ZrFe2In (No. 123) | PBEsol | volume 14.8 A^3/atom